Computed values

[detailed balance with unit sticking on rev-vdW-DF2] (CH3)3CNH2 adsorbed on Mo/Si-terminated tetragonal MoSi2(110) (remark: this method missed its lab check on binding energies): log10 of the desorption rate constant in s⁻¹ at 200 °C = 3.5, log10 of the desorption rate constant in s⁻¹ at 300 °C = 5.8, log10 of the desorption rate constant in s⁻¹ at 400 °C = 7.5
[detailed balance with unit sticking on r2SCAN+rVV10//rev-vdW-DF2] CH3OH adsorbed on Mo(321) (remark: the same calculation in rev-vdW-DF2 missed its lab check on binding energies): log10 of the desorption rate constant in s⁻¹ at 200 °C = 4.1, log10 of the desorption rate constant in s⁻¹ at 300 °C = 6.2, log10 of the desorption rate constant in s⁻¹ at 400 °C = 7.6